r²SCAN run on Na₃Pd (Fm3̄m, No. 225) finished: shear modulus = 7 GPa, Young's modulus = 19 GPa
r²SCAN run on BaLa₁₇Sc₆O₃₆ (P1, No. 1) finished: shear modulus = 42 GPa, Young's modulus = 112 GPa
r²SCAN+rVV10 run on InAsS (P2₁/m, No. 11) finished: shear modulus = 23 GPa, Young's modulus = 57 GPa
r²SCAN run on ThRhSn (P6̄2m, No. 189) finished: shear modulus = 53 GPa, Young's modulus = 139 GPa
r²SCAN run on LaCu₄Al₆ (P6̄m2, No. 187) finished: shear modulus = 66 GPa, Young's modulus = 164 GPa
r²SCAN run on K₃NpO₄(O₂) (P2₁/c, No. 14) finished: shear modulus = 11 GPa, Young's modulus = 30 GPa
GGA-PBEsol run on YSc₂Te (Cmcm, No. 63) finished: shear modulus = 41 GPa, Young's modulus = 102 GPa
r²SCAN run on MgPd₈Zn₂ (C2/m, No. 12) finished: shear modulus = 50 GPa, Young's modulus = 136 GPa
r²SCAN run on orthorhombic PdSi finished: shear modulus = 67 GPa, Young's modulus = 176 GPa
r²SCAN run on MoFe₁₄Co (Cmmm, No. 65) finished: shear modulus = 74 GPa, Young's modulus = 195 GPa
r²SCAN run on Zr₉W₄B (P6₃/mmc, No. 194) finished: shear modulus = 55 GPa, Young's modulus = 146 GPa
r²SCAN+rVV10 run on CsRe₆Se₈I₃ (P2₁/c, No. 14) finished: shear modulus = 10 GPa, Young's modulus = 26 GPa